Simulation summary

DFT-PBE predicts that the (110) surface of Ti2AuCu (space group P4mm) (6.8 Å film) (remark: doubtful: it includes the strain energy of another functional's geometry) has a surface energy of 1.6 J/m².
vdW-DF-C09 gives V_{W}^0 in hexagonal WTaS2Se2 (space group P-6m2, No. 187) (vs. pure elements, 24 atoms/cell) (remark: doubtful: it includes the strain energy of another functional's geometry) an energy of formation of 6.1 eV.